TaRuCoAl in No. 99, pressurized to 4 GPa by GGA-PBEsol → mean atomic volume 13.4 A^3/atom
ordered In0.25Al0.5Ga0.25As0.75Sb0.25 in No. 8, Cm chemical order, 54% hetero-pairs by GGA-PBEsol (remark: doubtful: it relaxed to a cell whose proportions differ from the given one's by over 8%) → mean atomic volume 25.5 A^3/atom